Relaxed structures from a DFT study of Co(CO)3(NO) adsorbed on Si-terminated CoSi2(111) precovered with 5.4 I per nm²

They can include metastable forms and reference structures, such as a clean host or a free molecule. Learned potentials proposed many of the starting structures, and made any amorphous part.

A slab (Co36I6Si72), relaxed in rev-vdW-DF2 with the first 54 atoms held:
114
Lattice="11.3475 0 0 -5.6737 9.8272 0 0 0 27.5" pbc="T T F"
Si 0 2.184 6
Si 3.783 2.184 6
Si 7.565 2.184 6
Si -1.891 5.46 6
Si 1.891 5.46 6
Si 5.674 5.46 6
Si -3.782 8.735 6
Si 0 8.735 6
Si 3.783 8.735 6
Co 1.891 1.092 6.772
Co 5.674 1.092 6.772
Co 9.456 1.092 6.772
Co 0 4.368 6.772
Co 3.783 4.368 6.772
Co 7.565 4.368 6.772
Co -1.891 7.643 6.772
Co 1.891 7.643 6.772
Co 5.674 7.643 6.772
Si 0 0 7.544
Si 3.783 0 7.544
Si 7.565 0 7.544
Si -1.891 3.276 7.544
Si 1.891 3.276 7.544
Si 5.674 3.276 7.544
Si -3.783 6.552 7.544
Si 0 6.552 7.544
Si 3.783 6.552 7.544
Si 1.891 1.092 9.088
Si 5.674 1.092 9.088
Si 9.456 1.092 9.088
Si 0 4.368 9.088
Si 3.783 4.368 9.088
Si 7.565 4.368 9.088
Si -1.891 7.643 9.088
Si 1.891 7.643 9.088
Si 5.674 7.643 9.088
Co 0 0 9.861
Co 3.783 0 9.861
Co 7.565 0 9.861
Co -1.891 3.276 9.861
Co 1.891 3.276 9.861
Co 5.674 3.276 9.861
Co -3.783 6.552 9.861
Co 0 6.552 9.861
Co 3.783 6.552 9.861
Si 0 2.184 10.633
Si 3.783 2.184 10.633
Si 7.565 2.184 10.633
Si -1.891 5.46 10.633
Si 1.891 5.46 10.633
Si 5.674 5.46 10.633
Si -3.782 8.735 10.633
Si 0 8.735 10.633
Si 3.783 8.735 10.633
Si 3.765 0.01 12.181
Si 7.561 0.003 12.179
Si 1.898 3.264 12.169
Si 5.656 3.286 12.181
Si 9.452 3.278 12.179
Si 3.789 6.539 12.169
Si -0.004 6.554 12.179
Si 7.547 6.562 12.181
Si -5.667 9.815 12.169
Co 0.011 2.167 12.922
Co 7.55 2.195 12.946
Co 1.902 5.443 12.922
Co -1.906 5.47 12.946
Co -0.015 8.746 12.946
Co 3.793 8.719 12.922
Co 3.772 2.188 13.003
Co 5.663 5.464 13.003
Co -3.793 8.74 13.003
Si 1.882 1.096 13.749
Si 5.667 1.1 13.725
Si 9.45 1.085 13.657
Si -0.007 4.361 13.657
Si 3.773 4.372 13.749
Si 7.558 4.375 13.725
Si 1.885 7.636 13.657
Si 5.664 7.648 13.749
Si -1.898 7.651 13.725
Si -0.028 2.173 15.182
Si 7.563 2.201 15.224
Si 1.863 5.449 15.182
Si -1.893 5.477 15.224
Si 3.754 8.724 15.182
Si -0.002 8.753 15.224
Si 3.724 2.207 15.286
Si 5.616 5.483 15.286
Si -3.841 8.759 15.286
Co 9.418 1.092 15.963
Co -0.038 4.368 15.963
Co 1.853 7.644 15.963
Co 5.691 1.133 16.073
Co 7.582 4.409 16.073
Co -1.874 7.684 16.073
Co 1.873 1.124 16.153
Co 3.764 4.4 16.153
Co 5.655 7.676 16.153
Si 3.783 0.027 16.556
Si 11.233 0.056 16.626
Si -1.838 3.24 16.605
Si 1.777 3.332 16.626
Si 5.674 3.303 16.556
Si 0.053 6.515 16.605
Si -3.782 6.579 16.556
Si 3.668 6.608 16.626
Si 1.944 9.791 16.605
I 5.227 0.625 18.687
I 1.177 0.918 18.743
I 7.119 3.901 18.687
I 3.068 4.193 18.743
I -2.337 7.176 18.687
I 4.96 7.469 18.743

A slab (Co36I6Si72), relaxed in rev-vdW-DF2 with the first 54 atoms held:
114
Lattice="11.3475 0 0 -5.6737 9.8272 0 0 0 27.5" pbc="T T F"
Si 0 2.184 6
Si 3.783 2.184 6
Si 7.565 2.184 6
Si -1.891 5.46 6
Si 1.891 5.46 6
Si 5.674 5.46 6
Si -3.782 8.735 6
Si 0 8.735 6
Si 3.783 8.735 6
Co 1.891 1.092 6.772
Co 5.674 1.092 6.772
Co 9.456 1.092 6.772
Co 0 4.368 6.772
Co 3.783 4.368 6.772
Co 7.565 4.368 6.772
Co -1.891 7.643 6.772
Co 1.891 7.643 6.772
Co 5.674 7.643 6.772
Si 0 0 7.544
Si 3.783 0 7.544
Si 7.565 0 7.544
Si -1.891 3.276 7.544
Si 1.891 3.276 7.544
Si 5.674 3.276 7.544
Si -3.783 6.552 7.544
Si 0 6.552 7.544
Si 3.783 6.552 7.544
Si 1.891 1.092 9.088
Si 5.674 1.092 9.088
Si 9.456 1.092 9.088
Si 0 4.368 9.088
Si 3.783 4.368 9.088
Si 7.565 4.368 9.088
Si -1.891 7.643 9.088
Si 1.891 7.643 9.088
Si 5.674 7.643 9.088
Co 0 0 9.861
Co 3.783 0 9.861
Co 7.565 0 9.861
Co -1.891 3.276 9.861
Co 1.891 3.276 9.861
Co 5.674 3.276 9.861
Co -3.783 6.552 9.861
Co 0 6.552 9.861
Co 3.783 6.552 9.861
Si 0 2.184 10.633
Si 3.783 2.184 10.633
Si 7.565 2.184 10.633
Si -1.891 5.46 10.633
Si 1.891 5.46 10.633
Si 5.674 5.46 10.633
Si -3.782 8.735 10.633
Si 0 8.735 10.633
Si 3.783 8.735 10.633
Si 3.769 0.008 12.179
Si 1.892 3.26 12.177
Si 5.67 3.275 12.182
Si 9.455 3.274 12.178
Si 0.002 6.558 12.172
Si 3.78 6.56 12.169
Si 7.549 6.561 12.175
Si -5.665 9.817 12.174
Si 1.889 9.815 12.178
Co -0.001 2.164 12.95
Co 7.566 2.168 12.945
Co -1.897 5.477 12.923
Co 1.902 5.45 12.922
Co 3.784 2.188 12.99
Co 5.653 5.469 12.958
Co -3.786 8.733 12.998
Co -0.016 8.74 12.957
Co 3.795 8.735 12.962
Si 1.89 1.095 13.737
Si 5.673 1.093 13.728
Si 9.453 1.085 13.715
Si -0.006 4.366 13.655
Si 3.772 4.371 13.732
Si 7.557 4.367 13.661
Si -1.896 7.646 13.728
Si 1.887 7.639 13.677
Si 5.668 7.644 13.744
Si -0.044 2.186 15.22
Si 7.578 2.176 15.221
Si -1.895 5.492 15.189
Si 1.863 5.45 15.183
Si 5.62 5.474 15.231
Si -0.03 8.718 15.231
Si 3.753 8.723 15.232
Si 3.777 2.217 15.274
Si -3.808 8.71 15.277
Co -0.039 4.371 15.962
Co 7.549 4.369 15.96
Co 1.855 7.637 15.996
Co 1.907 1.125 16.092
Co 5.707 1.118 16.082
Co 9.458 1.092 16.088
Co 3.771 4.402 16.127
Co 5.674 7.645 16.143
Co -1.891 7.654 16.118
Si 3.79 0.011 16.55
Si 11.338 0.011 16.553
Si 1.794 3.326 16.591
Si 5.73 3.333 16.576
Si -1.904 3.362 16.608
Si 0.051 6.502 16.632
Si 7.56 6.47 16.607
Si 3.684 6.592 16.628
Si 1.883 9.763 16.601
I 5.117 0.739 18.692
I 1.273 0.802 18.68
I 8.855 1.115 18.699
I 3.061 4.173 18.725
I -2.264 7.048 18.727
I 5.098 7.296 18.738

A slab (Co36I6Si72), relaxed in rev-vdW-DF2 with the first 54 atoms held:
114
Lattice="11.3475 0 0 -5.6737 9.8272 0 0 0 27.5" pbc="T T F"
Si 0 2.184 6
Si 3.783 2.184 6
Si 7.565 2.184 6
Si -1.891 5.46 6
Si 1.891 5.46 6
Si 5.674 5.46 6
Si -3.782 8.735 6
Si 0 8.735 6
Si 3.783 8.735 6
Co 1.891 1.092 6.772
Co 5.674 1.092 6.772
Co 9.456 1.092 6.772
Co 0 4.368 6.772
Co 3.783 4.368 6.772
Co 7.565 4.368 6.772
Co -1.891 7.643 6.772
Co 1.891 7.643 6.772
Co 5.674 7.643 6.772
Si 0 0 7.544
Si 3.783 0 7.544
Si 7.565 0 7.544
Si -1.891 3.276 7.544
Si 1.891 3.276 7.544
Si 5.674 3.276 7.544
Si -3.783 6.552 7.544
Si 0 6.552 7.544
Si 3.783 6.552 7.544
Si 1.891 1.092 9.088
Si 5.674 1.092 9.088
Si 9.456 1.092 9.088
Si 0 4.368 9.088
Si 3.783 4.368 9.088
Si 7.565 4.368 9.088
Si -1.891 7.643 9.088
Si 1.891 7.643 9.088
Si 5.674 7.643 9.088
Co 0 0 9.861
Co 3.783 0 9.861
Co 7.565 0 9.861
Co -1.891 3.276 9.861
Co 1.891 3.276 9.861
Co 5.674 3.276 9.861
Co -3.783 6.552 9.861
Co 0 6.552 9.861
Co 3.783 6.552 9.861
Si 0 2.184 10.633
Si 3.783 2.184 10.633
Si 7.565 2.184 10.633
Si -1.891 5.46 10.633
Si 1.891 5.46 10.633
Si 5.674 5.46 10.633
Si -3.782 8.735 10.633
Si 0 8.735 10.633
Si 3.783 8.735 10.633
Si 0.005 0.009 12.168
Si 3.769 0.015 12.176
Si 7.574 0.011 12.168
Si 1.912 3.263 12.173
Si 5.657 3.284 12.181
Si 9.446 3.266 12.178
Si -0.007 6.549 12.177
Si 3.786 6.526 12.178
Si 7.547 6.55 12.183
Co 0.018 2.191 12.942
Co -1.91 5.444 12.944
Co 1.889 5.432 12.946
Co 3.803 8.721 12.916
Co 0.001 8.76 12.914
Co 3.785 2.182 13.016
Co 7.545 2.189 12.968
Co 5.667 5.455 13.013
Co -3.802 8.748 12.964
Si -1.891 7.649 13.644
Si 1.89 7.642 13.629
Si 1.885 1.099 13.744
Si 5.667 1.091 13.745
Si 9.46 1.088 13.652
Si -0.017 4.371 13.702
Si 5.678 7.638 13.738
Si 3.772 4.37 13.764
Si 7.553 4.362 13.752
Si 7.545 2.145 15.243
Si -0.008 2.203 15.207
Si -1.923 5.476 15.22
Si 1.83 5.459 15.216
Si 3.796 8.706 15.17
Si -3.806 8.783 15.237
Si 0.018 8.759 15.181
Si 3.79 2.156 15.3
Si 5.654 5.48 15.309
Co 1.875 7.642 15.918
Co -1.894 7.668 15.929
Co 9.449 1.075 15.957
Co 7.545 4.342 16.132
Co -0.084 4.401 16.061
Co 3.712 4.401 16.144
Co 5.693 7.66 16.144
Co 1.852 1.127 16.155
Co 5.664 1.074 16.163
Si 9.429 3.188 16.544
Si 11.261 0.045 16.577
Si 1.817 3.309 16.577
Si 5.653 3.267 16.596
Si -3.713 6.616 16.612
Si 3.679 6.617 16.609
Si -0.021 6.655 16.58
Si -1.899 9.749 16.629
Si 1.98 9.749 16.626
I 4.282 3.951 18.726
I 0.415 4.148 18.698
I 7.941 5.008 18.73
I 4.978 7.76 18.723
I 2.27 0.536 18.753
I 6.367 0.633 18.76

A slab (Co36I6Si72), relaxed in rev-vdW-DF2 with the first 54 atoms held:
114
Lattice="11.3475 0 0 -5.6737 9.8272 0 0 0 27.5" pbc="T T F"
Si 0 2.184 6
Si 3.783 2.184 6
Si 7.565 2.184 6
Si -1.891 5.46 6
Si 1.891 5.46 6
Si 5.674 5.46 6
Si -3.782 8.735 6
Si 0 8.735 6
Si 3.783 8.735 6
Co 1.891 1.092 6.772
Co 5.674 1.092 6.772
Co 9.456 1.092 6.772
Co 0 4.368 6.772
Co 3.783 4.368 6.772
Co 7.565 4.368 6.772
Co -1.891 7.643 6.772
Co 1.891 7.643 6.772
Co 5.674 7.643 6.772
Si 0 0 7.544
Si 3.783 0 7.544
Si 7.565 0 7.544
Si -1.891 3.276 7.544
Si 1.891 3.276 7.544
Si 5.674 3.276 7.544
Si -3.783 6.552 7.544
Si 0 6.552 7.544
Si 3.783 6.552 7.544
Si 1.891 1.092 9.088
Si 5.674 1.092 9.088
Si 9.456 1.092 9.088
Si 0 4.368 9.088
Si 3.783 4.368 9.088
Si 7.565 4.368 9.088
Si -1.891 7.643 9.088
Si 1.891 7.643 9.088
Si 5.674 7.643 9.088
Co 0 0 9.861
Co 3.783 0 9.861
Co 7.565 0 9.861
Co -1.891 3.276 9.861
Co 1.891 3.276 9.861
Co 5.674 3.276 9.861
Co -3.783 6.552 9.861
Co 0 6.552 9.861
Co 3.783 6.552 9.861
Si 0 2.184 10.633
Si 3.783 2.184 10.633
Si 7.565 2.184 10.633
Si -1.891 5.46 10.633
Si 1.891 5.46 10.633
Si 5.674 5.46 10.633
Si -3.782 8.735 10.633
Si 0 8.735 10.633
Si 3.783 8.735 10.633
Si -0.002 0.003 12.17
Si 7.562 0.001 12.171
Si 1.904 3.288 12.173
Si 5.655 3.286 12.174
Si 9.451 3.277 12.17
Si 3.778 6.534 12.175
Si -3.779 6.563 12.178
Si -0.015 6.553 12.178
Si -1.891 9.818 12.178
Co 0.021 2.201 12.939
Co 7.538 2.198 12.943
Co 3.781 8.708 12.939
Co 3.778 2.171 12.961
Co -1.901 5.446 12.969
Co 1.876 5.468 12.965
Co 5.683 5.468 12.962
Co -3.794 8.749 12.972
Co 0.012 8.736 12.968
Si 9.453 1.093 13.6
Si 1.88 1.097 13.732
Si 5.663 1.088 13.722
Si -0.009 4.377 13.724
Si 3.779 4.369 13.696
Si 7.559 4.367 13.733
Si -1.895 7.645 13.687
Si 1.89 7.65 13.732
Si 5.673 7.646 13.722
Si 3.76 2.147 15.234
Si -0.006 2.228 15.205
Si 7.511 2.185 15.209
Si 1.839 5.496 15.237
Si 5.7 5.485 15.235
Si 0.023 8.73 15.249
Si 3.792 8.716 15.205
Si -1.938 5.44 15.251
Si -3.809 8.785 15.252
Co 9.439 1.101 15.857
Co 3.767 4.376 16.021
Co -1.908 7.653 15.989
Co 1.83 1.128 16.137
Co 5.641 1.088 16.106
Co 7.547 4.327 16.139
Co -0.019 4.394 16.109
Co 5.672 7.645 16.106
Co 1.919 7.679 16.139
Si 7.651 0.057 16.584
Si 11.239 0.075 16.582
Si 9.426 3.171 16.585
Si 1.921 3.334 16.568
Si 5.594 3.299 16.569
Si 3.784 6.496 16.57
Si -3.746 6.597 16.627
Si -0.074 6.589 16.627
Si -1.907 9.771 16.627
I 2.515 1.017 18.724
I 6.388 1.087 18.711
I -0.413 3.749 18.712
I 7.3 4.984 18.724
I 1.47 7.143 18.725
I 5.302 8.302 18.71

A slab (C3Co37I6NO4Si72), relaxed in rev-vdW-DF2 with the first 54 atoms held:
123
Lattice="11.3475 0 0 -5.6737 9.8272 0 0 0 32.5" pbc="T T F"
Si 0 2.184 6
Si 3.783 2.184 6
Si 7.565 2.184 6
Si -1.891 5.46 6
Si 1.891 5.46 6
Si 5.674 5.46 6
Si -3.782 8.735 6
Si 0 8.735 6
Si 3.783 8.735 6
Co 1.891 1.092 6.772
Co 5.674 1.092 6.772
Co 9.456 1.092 6.772
Co 0 4.368 6.772
Co 3.783 4.368 6.772
Co 7.565 4.368 6.772
Co -1.891 7.643 6.772
Co 1.891 7.643 6.772
Co 5.674 7.643 6.772
Si 0 0 7.544
Si 3.783 0 7.544
Si 7.565 0 7.544
Si -1.891 3.276 7.544
Si 1.891 3.276 7.544
Si 5.674 3.276 7.544
Si -3.783 6.552 7.544
Si 0 6.552 7.544
Si 3.783 6.552 7.544
Si 1.891 1.092 9.088
Si 5.674 1.092 9.088
Si 9.456 1.092 9.088
Si 0 4.368 9.088
Si 3.783 4.368 9.088
Si 7.565 4.368 9.088
Si -1.891 7.643 9.088
Si 1.891 7.643 9.088
Si 5.674 7.643 9.088
Co 0 0 9.861
Co 3.783 0 9.861
Co 7.565 0 9.861
Co -1.891 3.276 9.861
Co 1.891 3.276 9.861
Co 5.674 3.276 9.861
Co -3.783 6.552 9.861
Co 0 6.552 9.861
Co 3.783 6.552 9.861
Si 0 2.184 10.633
Si 3.783 2.184 10.633
Si 7.565 2.184 10.633
Si -1.891 5.46 10.633
Si 1.891 5.46 10.633
Si 5.674 5.46 10.633
Si -3.782 8.735 10.633
Si 0 8.735 10.633
Si 3.783 8.735 10.633
Si 0.015 0.001 12.169
Si 3.766 0.01 12.181
Si 7.562 0.003 12.179
Si 1.906 3.277 12.17
Si 5.657 3.286 12.181
Si 9.453 3.278 12.18
Si -0.003 6.554 12.18
Si 3.797 6.552 12.17
Si 7.549 6.561 12.181
Co 0.02 2.183 12.922
Co 7.549 2.191 12.946
Co -1.907 5.467 12.946
Co 1.912 5.459 12.923
Co -0.015 8.743 12.946
Co 3.803 8.735 12.922
Co 3.775 2.191 13.003
Co 5.666 5.467 13.003
Co -3.791 8.742 13.001
Si 1.884 1.098 13.748
Si 5.665 1.094 13.726
Si 9.46 1.101 13.658
Si 0.004 4.377 13.659
Si 3.776 4.374 13.749
Si 7.556 4.369 13.726
Si -1.9 7.645 13.724
Si 5.667 7.65 13.748
Si 1.895 7.653 13.658
Si -0.003 2.215 15.183
Si 7.55 2.176 15.224
Si -1.905 5.452 15.224
Si 1.888 5.49 15.184
Si -0.015 8.729 15.225
Si 3.779 8.765 15.182
Si 3.736 2.222 15.285
Si 5.627 5.498 15.285
Si -3.829 8.774 15.283
Co 9.438 1.125 15.965
Co -0.018 4.4 15.967
Co 1.873 7.677 15.964
Co 1.858 1.091 16.148
Co 5.649 1.058 16.075
Co 7.541 4.33 16.074
Co -1.916 7.607 16.07
Co 5.638 7.645 16.149
Co 3.748 4.367 16.152
Si 11.245 0.073 16.621
Si -1.832 3.248 16.605
Si 1.788 3.346 16.626
Si 5.653 3.262 16.556
Si 0.059 6.524 16.608
Si 7.543 6.538 16.554
Si 3.679 6.623 16.626
Si -1.912 9.812 16.555
Si 1.951 9.799 16.607
I 5.863 1.711 18.696
I 1.714 1.791 18.74
I 7.736 5.005 18.685
I 3.58 5.074 18.742
I -1.711 8.265 18.683
I 5.487 8.345 18.74
O 9.633 2.246 20.122
O 1.691 7.965 20.226
C 9.262 1.4 20.805
C 2.224 8.752 20.871
Co 8.684 0.135 21.945
C 4.542 9.132 22.373
O 5.521 8.606 22.668
N 7.765 0.682 23.203
O 7.12 1.069 24.088

A slab (C3Co37I6NO4Si72), relaxed in rev-vdW-DF2 with the first 54 atoms held:
123
Lattice="11.3475 0 0 -5.6737 9.8272 0 0 0 32.5" pbc="T T F"
Si 0 2.184 6
Si 3.783 2.184 6
Si 7.565 2.184 6
Si -1.891 5.46 6
Si 1.891 5.46 6
Si 5.674 5.46 6
Si -3.782 8.735 6
Si 0 8.735 6
Si 3.783 8.735 6
Co 1.891 1.092 6.772
Co 5.674 1.092 6.772
Co 9.456 1.092 6.772
Co 0 4.368 6.772
Co 3.783 4.368 6.772
Co 7.565 4.368 6.772
Co -1.891 7.643 6.772
Co 1.891 7.643 6.772
Co 5.674 7.643 6.772
Si 0 0 7.544
Si 3.783 0 7.544
Si 7.565 0 7.544
Si -1.891 3.276 7.544
Si 1.891 3.276 7.544
Si 5.674 3.276 7.544
Si -3.783 6.552 7.544
Si 0 6.552 7.544
Si 3.783 6.552 7.544
Si 1.891 1.092 9.088
Si 5.674 1.092 9.088
Si 9.456 1.092 9.088
Si 0 4.368 9.088
Si 3.783 4.368 9.088
Si 7.565 4.368 9.088
Si -1.891 7.643 9.088
Si 1.891 7.643 9.088
Si 5.674 7.643 9.088
Co 0 0 9.861
Co 3.783 0 9.861
Co 7.565 0 9.861
Co -1.891 3.276 9.861
Co 1.891 3.276 9.861
Co 5.674 3.276 9.861
Co -3.783 6.552 9.861
Co 0 6.552 9.861
Co 3.783 6.552 9.861
Si 0 2.184 10.633
Si 3.783 2.184 10.633
Si 7.565 2.184 10.633
Si -1.891 5.46 10.633
Si 1.891 5.46 10.633
Si 5.674 5.46 10.633
Si -3.782 8.735 10.633
Si 0 8.735 10.633
Si 3.783 8.735 10.633
Si 0.015 0.003 12.169
Si 3.766 0.012 12.181
Si 7.562 0.004 12.179
Si -1.894 3.279 12.18
Si 1.906 3.278 12.17
Si 5.657 3.288 12.181
Si -0.003 6.555 12.179
Si 3.797 6.553 12.17
Si 7.548 6.563 12.181
Co 0.021 2.185 12.922
Co 7.549 2.193 12.946
Co -1.907 5.468 12.946
Co 1.912 5.46 12.922
Co -0.015 8.745 12.946
Co 3.803 8.736 12.921
Co 3.775 2.193 13.002
Co 5.666 5.468 13.003
Co -3.791 8.744 13.001
Si 1.885 1.1 13.748
Si 5.665 1.096 13.726
Si 9.46 1.103 13.657
Si 0.004 4.379 13.659
Si 3.776 4.376 13.749
Si 7.556 4.371 13.726
Si -1.9 7.647 13.724
Si 1.895 7.654 13.657
Si 5.666 7.652 13.748
Si -0.003 2.217 15.183
Si 7.55 2.179 15.224
Si -1.906 5.455 15.224
Si 1.888 5.493 15.184
Si -0.015 8.731 15.224
Si 3.778 8.768 15.182
Si 3.736 2.226 15.285
Si 5.626 5.502 15.286
Si -3.829 8.777 15.283
Co 9.438 1.128 15.964
Co -0.018 4.403 15.968
Co 1.873 7.679 15.963
Co 1.858 1.094 16.148
Co 5.649 1.061 16.074
Co 7.541 4.334 16.074
Co -1.916 7.61 16.069
Co 5.638 7.649 16.149
Co 3.748 4.371 16.152
Si 11.245 0.076 16.622
Si -1.833 3.251 16.604
Si 1.788 3.348 16.626
Si 5.652 3.266 16.556
Si 0.059 6.527 16.607
Si 7.543 6.542 16.553
Si 3.678 6.627 16.625
Si -1.911 9.815 16.555
Si 1.951 9.802 16.605
I 5.864 1.718 18.696
I 1.723 1.792 18.739
I 7.727 5.018 18.684
I 3.575 5.081 18.742
I -1.705 8.267 18.684
I 5.486 8.352 18.744
O 9.678 2.356 20.062
O 1.743 8.057 20.194
C 9.269 1.53 20.748
C 2.24 8.872 20.834
Co 8.637 0.303 21.898
C 4.482 9.337 22.429
O 5.456 8.839 22.785
N 7.645 0.896 23.077
O 6.946 1.324 23.9

A slab (C3Co37I6NO4Si72), relaxed in rev-vdW-DF2 with the first 54 atoms held:
123
Lattice="11.3475 0 0 -5.6737 9.8272 0 0 0 32.5" pbc="T T F"
Si 0 2.184 6
Si 3.783 2.184 6
Si 7.565 2.184 6
Si -1.891 5.46 6
Si 1.891 5.46 6
Si 5.674 5.46 6
Si -3.782 8.735 6
Si 0 8.735 6
Si 3.783 8.735 6
Co 1.891 1.092 6.772
Co 5.674 1.092 6.772
Co 9.456 1.092 6.772
Co 0 4.368 6.772
Co 3.783 4.368 6.772
Co 7.565 4.368 6.772
Co -1.891 7.643 6.772
Co 1.891 7.643 6.772
Co 5.674 7.643 6.772
Si 0 0 7.544
Si 3.783 0 7.544
Si 7.565 0 7.544
Si -1.891 3.276 7.544
Si 1.891 3.276 7.544
Si 5.674 3.276 7.544
Si -3.783 6.552 7.544
Si 0 6.552 7.544
Si 3.783 6.552 7.544
Si 1.891 1.092 9.088
Si 5.674 1.092 9.088
Si 9.456 1.092 9.088
Si 0 4.368 9.088
Si 3.783 4.368 9.088
Si 7.565 4.368 9.088
Si -1.891 7.643 9.088
Si 1.891 7.643 9.088
Si 5.674 7.643 9.088
Co 0 0 9.861
Co 3.783 0 9.861
Co 7.565 0 9.861
Co -1.891 3.276 9.861
Co 1.891 3.276 9.861
Co 5.674 3.276 9.861
Co -3.783 6.552 9.861
Co 0 6.552 9.861
Co 3.783 6.552 9.861
Si 0 2.184 10.633
Si 3.783 2.184 10.633
Si 7.565 2.184 10.633
Si -1.891 5.46 10.633
Si 1.891 5.46 10.633
Si 5.674 5.46 10.633
Si -3.782 8.735 10.633
Si 0 8.735 10.633
Si 3.783 8.735 10.633
Si 0.016 0.012 12.176
Si 7.563 0.002 12.177
Si -1.892 3.28 12.183
Si 1.899 3.274 12.168
Si 5.664 3.284 12.178
Si 3.785 6.547 12.173
Si -3.771 6.56 12.18
Si -0.016 6.556 12.176
Si -1.907 9.824 12.173
Co 7.55 2.19 12.947
Co 1.877 5.455 12.925
Co 3.801 8.733 12.92
Co 0.019 2.199 12.956
Co 3.776 2.174 12.961
Co -1.891 5.456 12.989
Co 5.685 5.472 12.956
Co -3.785 8.74 12.998
Co -0.015 8.745 12.951
Si 1.888 1.096 13.741
Si 5.664 1.099 13.718
Si 9.457 1.098 13.661
Si 0.001 4.374 13.732
Si 3.78 4.375 13.678
Si 7.559 4.368 13.729
Si -1.894 7.643 13.736
Si 5.671 7.647 13.726
Si 1.893 7.65 13.656
Si 0.015 2.222 15.228
Si 3.76 2.217 15.232
Si 7.527 2.174 15.224
Si 1.869 5.49 15.184
Si 5.648 5.494 15.23
Si 3.787 8.721 15.187
Si -0.002 8.775 15.222
Si -1.882 5.448 15.272
Si -3.816 8.771 15.276
Co 9.439 1.103 15.961
Co 3.768 4.404 15.997
Co 1.887 7.679 15.962
Co 1.866 1.092 16.14
Co 5.645 1.092 16.092
Co 7.544 4.325 16.084
Co 0.003 4.358 16.126
Co -1.897 7.613 16.091
Co 5.655 7.637 16.116
Si 7.545 6.54 16.548
Si 3.768 0.001 16.552
Si 11.254 0.045 16.601
Si 9.449 3.198 16.569
Si 1.947 3.342 16.628
Si 5.595 3.318 16.604
Si 3.684 6.533 16.635
Si 0.067 6.611 16.595
Si 1.946 9.795 16.613
I 5.936 1.619 18.706
I 1.856 1.762 18.736
I 7.514 5.03 18.69
I 0.165 5.091 18.714
I -1.855 8.324 18.679
I 5.336 8.254 18.729
O 9.643 2.196 20.006
O 1.614 8.007 20.354
C 9.264 1.405 20.747
C 2.172 8.808 20.96
Co 8.67 0.223 21.963
C 4.514 9.209 22.421
O 5.485 8.676 22.73
N 7.767 0.858 23.192
O 7.126 1.307 24.05

A slab (C3Co37I6NO4Si72), relaxed in rev-vdW-DF2 with the first 54 atoms held:
123
Lattice="11.3475 0 0 -5.6737 9.8272 0 0 0 32.5" pbc="T T F"
Si 0 2.184 6
Si 3.783 2.184 6
Si 7.565 2.184 6
Si -1.891 5.46 6
Si 1.891 5.46 6
Si 5.674 5.46 6
Si -3.782 8.735 6
Si 0 8.735 6
Si 3.783 8.735 6
Co 1.891 1.092 6.772
Co 5.674 1.092 6.772
Co 9.456 1.092 6.772
Co 0 4.368 6.772
Co 3.783 4.368 6.772
Co 7.565 4.368 6.772
Co -1.891 7.643 6.772
Co 1.891 7.643 6.772
Co 5.674 7.643 6.772
Si 0 0 7.544
Si 3.783 0 7.544
Si 7.565 0 7.544
Si -1.891 3.276 7.544
Si 1.891 3.276 7.544
Si 5.674 3.276 7.544
Si -3.783 6.552 7.544
Si 0 6.552 7.544
Si 3.783 6.552 7.544
Si 1.891 1.092 9.088
Si 5.674 1.092 9.088
Si 9.456 1.092 9.088
Si 0 4.368 9.088
Si 3.783 4.368 9.088
Si 7.565 4.368 9.088
Si -1.891 7.643 9.088
Si 1.891 7.643 9.088
Si 5.674 7.643 9.088
Co 0 0 9.861
Co 3.783 0 9.861
Co 7.565 0 9.861
Co -1.891 3.276 9.861
Co 1.891 3.276 9.861
Co 5.674 3.276 9.861
Co -3.783 6.552 9.861
Co 0 6.552 9.861
Co 3.783 6.552 9.861
Si 0 2.184 10.633
Si 3.783 2.184 10.633
Si 7.565 2.184 10.633
Si -1.891 5.46 10.633
Si 1.891 5.46 10.633
Si 5.674 5.46 10.633
Si -3.782 8.735 10.633
Si 0 8.735 10.633
Si 3.783 8.735 10.633
Si 0.016 0.011 12.176
Si -1.894 3.28 12.183
Si 1.9 3.277 12.168
Si 5.663 3.283 12.178
Si 3.781 6.547 12.172
Si -3.772 6.562 12.18
Si -0.019 6.562 12.177
Si -1.908 9.823 12.173
Si 1.886 9.825 12.177
Co 7.546 2.185 12.945
Co 1.874 5.457 12.925
Co 3.8 8.731 12.921
Co 0.022 2.2 12.953
Co 3.775 2.173 12.962
Co -1.892 5.458 12.988
Co 5.683 5.472 12.951
Co -3.785 8.74 13.001
Co -0.02 8.749 12.962
Si 9.459 1.098 13.649
Si 1.886 1.094 13.741
Si 5.661 1.101 13.729
Si -0.001 4.374 13.73
Si 3.777 4.378 13.674
Si 7.558 4.364 13.722
Si -1.896 7.642 13.744
Si 5.673 7.645 13.727
Si 1.89 7.653 13.66
Si 0.018 2.22 15.226
Si 3.749 2.21 15.23
Si 7.535 2.153 15.219
Si 1.861 5.502 15.184
Si 5.647 5.487 15.225
Si 3.797 8.714 15.185
Si -0.003 8.784 15.239
Si -1.883 5.446 15.272
Si -3.815 8.768 15.281
Co 9.45 1.093 15.94
Co 3.758 4.409 15.994
Co 1.886 7.69 15.967
Co 1.866 1.092 16.145
Co 5.633 1.117 16.124
Co 7.546 4.309 16.069
Co 0.003 4.358 16.123
Co -1.904 7.607 16.103
Co 5.66 7.626 16.122
Si 3.766 0.002 16.576
Si 11.259 0.041 16.602
Si 9.452 3.187 16.561
Si 1.941 3.343 16.623
Si 5.582 3.325 16.561
Si 3.678 6.54 16.632
Si 7.54 6.518 16.555
Si 0.067 6.613 16.601
Si 1.964 9.805 16.649
I 6.316 1.204 18.714
I 1.961 1.787 18.743
I 7.441 4.924 18.69
I 0.134 5.069 18.716
I 5.332 8.247 18.728
I -1.929 8.279 18.693
O 9.763 2.06 20.123
O 1.751 7.8 20.599
C 9.418 1.25 20.862
C 2.336 8.622 21.148
Co 8.881 0.053 22.094
C 4.745 9.043 22.484
O 5.724 8.507 22.758
N 8.039 0.678 23.37
O 7.443 1.109 24.269
